r²SCAN+rVV10 predicts that arsenic at the phosphorus position in Ni<sub>4</sub>Nb<sub>5</sub>P<sub>4</sub> in P-1 (1 out of 8) has a N(E) within ~0.4 eV of E<sub>F</sub> of 0.465 states/eV per atom.
r²SCAN+rVV10 gives the neutral gold vacancy in Au<sub>2</sub>Ni<sub>7</sub> in P-31m (27-site supercell) a N(E) within ~0.4 eV of E<sub>F</sub> of 0.984 states/eV per atom, a degree of spin polarisation around E<sub>F</sub> of -68.03 %, a net spin magnetization integrated over the cell of 16.99 Bohr magnetons and a largest on-site spin moment of 0.939 Bohr magnetons.
N12 predicts that In<sub>3</sub>Cu<sub>2</sub> in P-3m1 has a N(E) within ~0.4 eV of E<sub>F</sub> of 0.343 states/eV per atom.
HISS predicts that a neutral Si vacancy in Mo2Si in I4/mcm (24-atom cell) has a N(E) within ~0.4 eV of E<sub>F</sub> of 0.508 states/eV per atom.